Formula; Space group; System; Method; Remark; Surface energy [J/m2]
Ta2Nb2Mn (101) surface; I4/mmm, tetragonal; t_film = 12.4 Å; vdW-DF-cx; doubtful: it includes the strain energy of another functional's geometry; 3.21
Pd5Au4Ag2 (100) surface; P-1, triclinic; t_film = 9.5 Å; DFT-HSE06; doubtful: it includes the strain energy of another functional's geometry; 1.41
ZnInNO (100) surface; Pca21, orthorhombic; t_film = 8.8 Å; SOGGA; doubtful: it includes the strain energy of another functional's geometry; 1.15
PtAgBi2 (10-10) surface; P-3m1, trigonal; t_film = 11.5 Å; PET-OMat-S (machine-learned potential); -; 0.49
Pt2Cu; I4/mmm; (001) surface, 11.2 Å film; DFT-HSE06; doubtful: it includes the strain energy of another functional's geometry; 1.95
Rb2K2BeAs2; R-3m; (11-20) surface, 14.2 Å film; mBEEF; doubtful: it includes the strain energy of another functional's geometry; 0.33
CsRbBr2F2; I4mm; (100) surface, 8.3 Å film; DFT-HSE06; -; 0.21
SrRuIrSi2; I-4m2; (100) surface, 10.4 Å film; DFT-PBEsol; -; 1.97
TaPd3 (100) surface; Pmmn, orthorhombic; t_film = 4.5 Å; DFT-PBEsol; -; 2.02
Sc2IrPt; P4/mmm; (110) surface, 6.8 Å film; MACE-MPA-0 (machine-learned potential); -; 1.34
PtAg3 (11-20) surface; R-3m, rhombohedral; t_film = 5.6 Å; r2SCAN+SOC; doubtful: it includes the strain energy of another functional's geometry; 1.37
PtNiZn3 (001) surface; C2/c, monoclinic; t_film = 4.3 Å; SG4; doubtful: it includes the strain energy of another functional's geometry; 1.47
Zn7Al; I4/mmm; (100) surface, 7.7 Å film; PET-MAD-S 1.6 (machine-learned potential); -; 1.06
W2MoSiC4; P3m1; (11-20) surface, 4.7 Å film; r2SCAN+SOC; -; 1.94
Ta4VMn5 (101) surface; P4/mmm, tetragonal; t_film = 5.9 Å; r2SCAN+rVV10; -; 4.07
In3Ga2AsSb4 (100) surface; Imm2, orthorhombic; t_film = 6.7 Å; AM05; doubtful: it includes the strain energy of another functional's geometry; 0.48
Ga5As4Sb (100) surface; I-4, tetragonal; t_film = 13.6 Å; PET-OMat-S+D3(BJ) (machine-learned potential); -; 0.97
ZrCoC; P-62m; (10-10) surface, 5.1 Å film; DFT-PBEsol; -; 2.69
TiNbMoCo (010) surface; Imm2, orthorhombic; t_film = 8.5 Å; DFT-HSE06; doubtful: it includes the strain energy of another functional's geometry; 2.45
CsBH4 (001) surface; F-43m, cubic; t_film = 14.4 Å; DFT (LDA); doubtful: it includes the strain energy of another functional's geometry; 0.13
GaAl3P2Sb2; Cm; (010) surface, 10.3 Å film; AM05; doubtful: it includes the strain energy of another functional's geometry; 0.64
FeNiB2; P21/m; (010) surface, 7.5 Å film; MACE-MPA-0 (machine-learned potential); -; 2.57
AuAg4In (100) surface; Cmmm, orthorhombic; t_film = 8.2 Å; SevenNet-0 (machine-learned potential); -; 0.76
SrAuP (100) surface; Immm, orthorhombic; t_film = 8.6 Å; DFT-PBEsol; -; 0.97